Computed values

We ran MS-PBEl on ordered Hf0.875Zr0.125Si (Cm, monoclinic) (remark: doubtful: it includes the strain energy of another functional's geometry) and found that its alloy formation enthalpy from the Pnma parent compounds HfSi and ZrSi is 0.723 meV/atom.